DFT results

Within r2SCAN+SOC, the (11-20) surface plane of hexagonal Ti4SnBiN2 (P-6m2) (8.0 Å film) is found to have a specific surface energy of 1.3 J m-2.
A two-dimensional crystal of rhombohedral Tl2ZrBr6 (R-3) (1 layer) was studied in HISS+SOC, where its valence band maximum below the vacuum level equals 7.7 eV.
Within r2SCAN meta-GGA, the neutral P vacancy (V_P) (4-fold site) in trigonal Ba3Cu4P4 (P-3m1) (33-atom cell) is found to have a mean outward displacement of first-shell atoms from the defect site of 0.614 Å and a largest displacement of a host atom of 0.720 Å.
Within vdW-DF-cx, Cd substituting for Ga (site 1 of 4) in Ga4AlP3As2 (R3m) (1 in 16) (remark: doubtful: it includes the strain energy of another functional's geometry) is found to have a ΔE_sub of 1.3 eV.
Within r2SCAN meta-GGA, cubic MgHfIr2 (Fm-3m) is found to have a formation energy of -1.0 eV per atom.
Within HSE06 hybrid DFT, the (100) surface plane of orthorhombic TiW2NbO8 (Cmmm) (10.1 Å film) is found to have a near-Fermi-level density of states (DOS, window half-width ≈ 0.2 eV) of 0.142 states/eV per atom.
The (110) surface plane of zircon-type scandium arsenate (I4_1/amd) (7.1 Å film) was studied in r2SCAN meta-GGA, where its conduction band minimum below the vacuum level equals 4.2 eV.
Within r2SCAN meta-GGA, the (110) surface plane of tetragonal Ti5NiGa4 (P4/mmm) (5.9 Å film) is found to have an avg. NN distance rNN of 2.698 Å, a height difference between the highest and lowest nuclei in the film of 4.063 Å and a shortest interatomic distance of 2.494 Å.
Within SevenNet-l3i5 (machine-learned potential), the (11-20) surface plane of hexagonal LuTeH (P-6m2) (7.7 Å film) is found to have a specific surface energy of 0.6 J m-2.
A Si-for-In substitution (Si_In) (site 2 of 2) in monoclinic In2Al3BAs6 (Cm) (1 in 6) was studied in PBEsol+D3(BJ) (remark: doubtful: it includes the strain energy of another functional's geometry), where its ΔE_sub equals 0.6 eV.
A neutral Sr vacancy in SrMgAl3 (I-4m2) (45-atom cell) was studied in HSE06 hybrid DFT, where its near-Fermi-level density of states (DOS, window half-width ≈ 0.4 eV) equals 0.254 states/eV per atom.
The (100) surface plane of tetragonal FePt4Ni3 (I4/mmm) (3.8 Å film) was studied in HSE06 hybrid DFT, where its E_vac − EF equals 5.0 eV.
Within r2SCAN meta-GGA, the (100) surface of KNaGdTaO5 (P4/nmm) (8.5 Å film) is found to have a maximum atom-resolved spin moment of 6.939 Bohr magnetons.
Within HSE06 hybrid DFT, monoclinic ZrGe3O8 (P2) is found to have a G_VRH of 90.56 GPa, an aggregate Young's modulus Y (VRH) of 241.1 GPa, an excess enthalpy over a mechanical mixture of Pbcn GeO2 and Pbcn ZrO2 of 49.12 meV atom⁻¹, an isotropic Poisson ratio (VRH) of 0.331, a longitudinal sound speed in the polycrystalline material of 7.645 km s⁻¹ and a polycrystalline shear wave velocity of 3.844 km s⁻¹.
Au substituting for Ge in GeS2 (I-42d) (1 in 10) was studied in N12 (remark: doubtful: it includes the strain energy of another functional's geometry), where its ΔE_sub equals 3.5 eV.
The neutral Cu interstitial (Cu_i) in rhombohedral LiSc2BiO6 (R3) (40-atom cell) was studied in HSE12, where its theoretical max. energy gap near EF equals 2.549 eV, its theoretical gap between the highest occupied and lowest unoccupied levels equals 2.549 eV, its cell spin magnetic moment equals 1 Bohr magnetons and its maximum atom-resolved spin moment equals 0.770 Bohr magnetons.
Within HSEsol, the (001) surface plane of B-tantalum pentoxide (8.1 Å film) is found to have a conduction band minimum below the vacuum level of 5.1 eV. Experiment gives Ta2O5 (phase not stated) an electron affinity of 3.3 eV.
Within vdW-DF2, the (11-20) surface of MgY2CoO6 (R-3) (10.8 Å film) is found to have an E_vac − EF of 6.2 eV.
Within r2SCAN meta-GGA, the (010) surface plane of orthorhombic NiBi3 (Pnma) (6.1 Å film) (remark: doubtful) is found to have a near-Fermi-level density of states (DOS, window half-width ≈ 0.2 eV) of 0.533 states/eV per atom.
A Ta-for-W substitution (Ta_W) in cubic tungsten dinitride (Fd-3m) (1 in 8) was studied in WC (remark: doubtful), where its cell spin magnetic moment equals 0.003 Bohr magnetons and its maximum atom-resolved spin moment equals 0.000 Bohr magnetons.
A neutral Ge antisite on the P site (Ge_P) (site 2 of 3) in monoclinic CuGe2P3 (Cc) (36-atom cell, from the pure elements) was studied in r2SCAN+D3(BJ)+SOC (remark: doubtful: it includes the strain energy of another functional's geometry), where its formation energy E_f equals 0.6 eV.
Within r2SCAN meta-GGA, a P-for-Se substitution (P_Se) (site 2 of 2) in a sheet of Pt2SSe3 (1 in 12) is found to have a unit-cell parameter a of 6.348 Å, a lattice parameter b of 7.321 Å, a thickness t measured between outermost atomic centres of 2.754 Å, an average distance from the dopant site to its 3 nearest neighbors of 2.331 Å and a per-atom area change ΔA/A0 of 0.253 %.
Within vdW-DF2, P substituting for S (site 2 of 8) in TiMo2VS8 (P3m1) (1 in 24) is found to have a ΔE_sub of 1.9 eV.
Within r2SCAN+rVV10, tetragonal Pd5ZnP (P4/mmm) is found to have a near-Fermi-level density of states (DOS, window half-width ≈ 0.4 eV) of 0.420 states/eV per atom.
An As-for-Sn substitution (As_Sn) in trigonal Ca3Al4Sn2 (P31m) (1 in 6) was studied in r2SCAN meta-GGA, where its unit-cell parameter a equals 7.288 Å, its unit-cell edge length c equals 4.571 Å, its average distance from the dopant site to its 9 nearest neighbors equals 3.029 Å and its change in average atomic volume equals -1.741 %.
Within HSE06 hybrid DFT, a La-for-Ti substitution (La_Ti) in anatase titanium dioxide (1 in 10) (remark: doubtful: it includes the strain energy of another functional's geometry) is found to have a ΔE_sub of 4.0 eV.
Within HSE06 hybrid DFT, Ca6Pd5Ag (Cmmm) is found to have a theoretical bandgap of 0.0 eV.
The (010) surface plane of orthorhombic Hg3S2Se (Cmc2_1) (3.6 Å film) was studied in DFT (PBEsol), where its valence band maximum below the vacuum level equals 5.3 eV.
Within DFT (PBEsol), monoclinic Cu3Al5 (C2/m) is found to have a near-Fermi-level density of states (DOS, window half-width ≈ 0.2 eV) of 0.328 states/eV per atom.
orthorhombic Au2GeSb (Pmmn) was studied in rev-vdW-DF2, where its near-Fermi-level density of states (DOS, window half-width ≈ 0.2 eV) equals 0.414 states/eV per atom.
Within MS-B86bl, a S-for-N substitution (S_N) in monoclinic InAl2NAs2 (Cm) (1 in 6) is found to have a near-Fermi-level density of states (DOS, window half-width ≈ 0.4 eV) of 0.095 states/eV per atom.
Within DFT (PBEsol), tetragonal Zr2Zn3 (P4/mbm) is found to have a lowest zone-center optical phonon frequency (negative if imaginary) of 59.12 cm^-1.